Q: What does r2SCAN meta-GGA give for SrPbTi₂O₆ (P4/mmm, tetragonal) (biaxially strained by +2% in the (001) plane)?
A: The volume per atom is 12.4 Å³ per atom.

Q: What does r2SCAN meta-GGA give for LiAsSe₂ (Cc, monoclinic)?
A: The closest interatomic contact involving lithium is 2.772 Å.

Q: What does PBE0 give for Ca₃CTe (Pm3̄m, cubic) (-0.75% [001] uniaxial strain)?
A: The calculated band gap is 0.00 eV.

Q: What does r2SCAN meta-GGA give for SnGe₃Se₄ (Pm, monoclinic) (+1% [100] uniaxial strain)?
A: The calculated direct band gap is 1.089 eV.

Task: estimate the GFN1-xTB (tight binding) result for B₂NP (Cm, monoclinic) (biaxially strained by -1.5% in the (001) plane).
Answer: harmonic average of the effective mass of holes over crystal directions 0.486 mₑ, strain energy per atom 6.543 meV atom⁻¹ and half-trace of the in-plane stress tensor (compression negative) -8.087 GPa

Task: estimate the PET-MAD-S 1.6+D3(BJ) (machine-learned potential) result for LiAsBr₄ (R3̄m, rhombohedral).
Answer: bulk modulus K 37 GPa

Q: What does HSE06@PBE give for SnC₂O₆ (C2, monoclinic) (+2.25% shear deformation between [001] and [010])?
A: The calculated direct band gap is 5.194 eV.

Task: estimate the DFT (PBE) result for InGaAlP₃ (Imm2, orthorhombic) (cell parameters taken from InGaAlAs₃).
Answer: Debye temperature Θ_D from the average sound velocity 370.9 K